According to PET-MAD-S 1.6 (machine-learned potential), orthorhombic Hf$_3$ZrPd$_8$ (space group Immm, orthorhombic) has a bulk modulus B of 152 GPa.
According to rVV10, triclinic Te$_2$O$_3$F$_2$ (space group P$\bar{1}$, triclinic) (+2% biaxial strain in (001), no Poisson relaxation) has a strain-induced change in total energy of 3.030 meV per atom and a direction-averaged in-plane stress σ$_{ip}$ (positive for tension) of 1.545 GPa.
According to r2SCAN, trigonal InGa$_2$N$_2$As (space group P3m1, trigonal) (under biaxial strain of +2.4% in the (10$\bar{1}$0) plane) has a lowest zone-center optical phonon frequency (negative if imaginary) of 62.78 1/cm.
At the PBEsol level, B19 MoIr (under biaxial strain of +1% in the (001) plane) shows a density of states N(E) averaged over approximately E$_F$ ± 0.2 eV of 0.673 states/eV per atom, a mean carrier speed at the Fermi energy of 5.727 10⁵ m/s, a strain-induced change in total energy of 6.462 meV per atom and a direction-averaged in-plane stress σ$_{ip}$ (positive for tension) of 6.823 GPa.